Q: What does rev-vdW-DF2//r2SCAN+rVV10 give for the etch step (*Ge)2(*GeI)GeI + HF(g) → (*Ge)2(*GeI)GeF + HI(g) (HF replacing I) on I-terminated Ge(100)-(2×1), one I per dimer atom (simulation cell with a 1.28 nm² cross-section parallel to the surface) (remark: r2SCAN+rVV10 missed its lab check on barriers)?
A: The activation energy from the adsorbed state is 1.07 eV, the ΔE<sub>TS</sub> (relative to the separated reactants) is 0.90 eV and the activation energy of the reverse reaction, measured from the adsorbed products is 0.72 eV.